Computed values

1,3-dimethylimidazol-2-ylidene adsorbed on hydroxylated monoclinic ZrO2(-111), with 4.5 bridging OH per nm², undissociated, 0.75 molecules/nm²; r²SCAN+rVV10 (remark: a bond of the surface opens); E$_{def}$(surface): 0.50 eV; adsorbate deformation energy: 0.14 eV; interaction energy between the distorted adsorbate and distorted surface: -2.20 eV; E$_c$^nl contribution to E$_{ads}$: -0.40 eV
polar orthorhombic (Pca21) ZrO2 with Ca on 3.12% of the cation sites and compensating vacancies on 1.56% of the O sites, (111) film at 0% biaxial strain, one quasi-random Zr31CaO63 cell, single domain, axis 1 the long one and 3 along the polarization as counted from fluorite; PBEsol (remark: not checked against measurements); elastic stiffness coefficient c44 (Voigt notation): 77 GPa; elastic stiffness coefficient c55 (Voigt notation): 76 GPa; elastic stiffness coefficient c66 (Voigt notation): 108 GPa